Calculated properties

According to rev-vdW-DF2, Al(CH3CH(CH2)CH3)Cl2 adsorbed on Al-terminated Al3Ta(110) has a d_min(Al–Ta), adsorbate Al to surface Ta of 2.81 Å, a nearest-neighbour distance from adsorbate Al to surface Al of 2.99 Å, a d_min(Cl–Al), adsorbate Cl to surface Al of 2.35 Å, an Al-C bond length of the adsorbed species of 1.99 Å, an intramolecular C–C bond length of the adsorbed species of 1.53 Å and a longest intra-adsorbate Al-Cl bond length of 2.40 Å.